DFT results

| Formula | System | Method | Remark | Result |
|---|---|---|---|---|
| non-crystalline In-Ga oxide of metal composition In:Ga = 1:5 | Ga atom (bonded to 6 O at 1.89 to 2.16 Å), defect-free quenched configuration #1 | r²SCAN with semicore states | such values missed their lab check; a learned potential made the glass | ⁷¹Ga NMR quadrupolar coupling parameter C_Q -5.3 MHz |
| amorphous InGaZnO4 | Ga atom (bonded to 5 O; 3.12 Å from the defect) at interstitial H (charge -1; as H on metal; nearest metals Zn at 1.6 Å, Zn at 1.7 Å, Zn at 3.0 Å, Ga at 3.1 Å and Zn at 3.2 Å) | HSE06 on r²SCAN geometries | such values missed their lab check; a learned potential made the glass; usually not the lowest form at this charge | ⁷¹Ga NMR quadrupolar coupling parameter C_Q -14.4 MHz |
| amorphous Ga2O3 | Ga atom (bonded to 5 O; 2.33 Å from the defect) at interstitial H (charge -1; as a hydroxyl; nearest metals Ga at 2.3 Å, Ga at 2.5 Å, Ga at 2.6 Å, Ga at 2.9 Å and Ga at 3.2 Å) | r²SCAN | such values missed their lab check; a learned potential made the glass; metals trap two of the electrons, and in HSE06 such forms are almost never as stable as charge +1; includes a lasting rearrangement of the glass | ⁷¹Ga NMR quadrupolar coupling parameter C_Q 14.0 MHz; EFG asymmetry parameter η 0.86 |
| a-In–Ga–Zn–O with cation ratio In:Ga:Zn = 2:2:1 | Ga atom (bonded to 5 O; 2.65 Å from the defect) at interstitial H (charge +1; as a hydroxyl; nearest metals Ga at 2.2 Å, Ga at 2.5 Å, Ga at 2.7 Å, In at 2.8 Å and Ga at 3.3 Å) | HSE06 on r²SCAN geometries | such values missed their lab check; a learned potential made the glass | ⁷¹Ga NMR quadrupolar coupling parameter C_Q -9.0 MHz |
| a-In–Ga–Zn–O with cation ratio In:Ga:Zn = 4:2:3 | Ga atom (bonded to 5 O; 3.66 Å from the defect) at an O vacancy (charge +2; the missing O was bonded to 3 In; nearest metals In at 2.3 Å, In at 2.4 Å, In at 2.7 Å, Ga at 3.0 Å and Zn at 3.1 Å) | LAK on r²SCAN geometries | such values missed their lab check; a learned potential made the glass; includes a lasting rearrangement of the glass | ⁷¹Ga NMR quadrupolar coupling parameter C_Q 7.5 MHz |
| non-crystalline In-Ga oxide of metal composition In:Ga = 1:2 | Ga atom (bonded to 5 O at 1.89 to 2.06 Å), defect-free quenched configuration #1 | LAK on r²SCAN geometries | such values missed their lab check; a learned potential made the glass | ⁷¹Ga NMR quadrupolar coupling parameter C_Q -20.8 MHz |
| amorphous In-Ga-Zn oxide (In:Ga:Zn = 1:2:1) | Ga atom (bonded to 4 O at 1.83 to 1.89 Å) (the lower in coupling of 2 such), defect-free, quenched sample 4 | r²SCAN with semicore states | such values missed their lab check; a learned potential made the glass | ⁷¹Ga NMR quadrupolar coupling parameter C_Q -17.3 MHz |
| a-In–Ga–Zn–O with cation ratio In:Ga:Zn = 2:1:2 | Ga atom (bonded to 4 O; 3.63 Å from the defect) at an O vacancy (charge +2; the missing O was bonded to 3 In; nearest metals In at 2.2 Å, In at 2.9 Å, In at 3.0 Å, Zn at 3.1 Å and Ga at 3.6 Å) | r²SCAN | such values missed their lab check; a learned potential made the glass | ⁷¹Ga NMR quadrupolar coupling parameter C_Q 16.3 MHz; EFG asymmetry parameter η 0.49 |